| Formula | Symmetry | Functional | Highest polar longitudinal frequency [cm-1] |
|---|---|---|---|
| rhombohedral GaZnAsS | R3m | r²SCAN | 350 |
| monoclinic Y2OS2 | P21/c | r²SCAN | 502 |
| rhombohedral CoCuO3 | R-3 | r²SCAN+U and HSE06 | 622 |
| trigonal AlInBaF6 | P3m1 | r²SCAN | 648 |
| monoclinic TiZrS6 | Pm | r²SCAN and r²SCAN+rVV10 | 575 |
| tetragonal MgLa2O2Se2 | P-4m2 | r²SCAN | 544 |
| triclinic PdTlLi2Br6 | P-1 | r²SCAN+rVV10 and PBEsol+U | 295 |
| orthorhombic SnPtS | Pca21 | r²SCAN | 330 |
| hexagonal CoSrOSe | P63mc | r²SCAN and HSE06 | 648 |
| AgFe(SeO3)2 | Pna21 | r²SCAN+U and HSE06 | 821 |
| cubic TiP2O7 | Pa-3 | r²SCAN | 1285 |
| trigonal Bi2CeLi3 | P-3m1 | r²SCAN and HSE06 | 353 |
| tetragonal TiPrNaO4 | P4/nmm | r²SCAN | 916 |
| BiZn2VO6 | P-1 | r²SCAN | 916 |
| monoclinic MnSiO3 | P21/c | r²SCAN+U and HSE06 | 1105 |
| orthorhombic Al2SrS4 | Cccm | r²SCAN | 518 |
| trigonal GaBiTeO6 | P-31c | r²SCAN | 715 |
| monoclinic NH4BAsO4F | Cc | r²SCAN and r²SCAN+rVV10 | 3497 |
| Bi12FeO20 | I222 | r²SCAN+U and HSE06 | 650 |
| rhombohedral WMg3O6 | R-3 | r²SCAN | 818 |
| orthorhombic HoCsSiS4 | P212121 | r²SCAN and r²SCAN+rVV10 | 589 |
| orthorhombic Ag3AsS4 | Pmn21 | r²SCAN | 393 |
| orthorhombic BaP10 | Cmc21 | r²SCAN | 484 |
| US2O9 | P-1 | r²SCAN | 1407 |
| monoclinic GaRb3O3 | C2/m | r²SCAN | 644 |
| hexagonal LiTcO4·3H2O | P63mc | r²SCAN and r²SCAN+rVV10 | 3659 |
| YbHCl | P4/nmm | r²SCAN | 1101 |
| rhombohedral VCu3TeS3 | R3m | r²SCAN | 451 |
| monoclinic NiCu2O2 | C2/c | r²SCAN+U and PBEsol+U | 676 |
| tetragonal Ni2WC8N8 | I4/mcm | r²SCAN | 2237 |
| Rb4Mg3H10 | Cmce | r²SCAN | 1392 |
| YPSe2S2 | P-1 | r²SCAN and r²SCAN+rVV10 | 611 |